Simulation summary

crystal & symmetry & system & method & electron work function [eV] \\
\hline
Au$_{4}$ZrSc$_{5}$ & P4/mmm, No. 123 & (110) facet, 9.3 Å thick & PBEsol & 3.61 \\
Pt$_{2}$GeBi & Pbcm, No. 57 & (100) facet, 7.8 Å thick & r2SCAN & 4.24 \\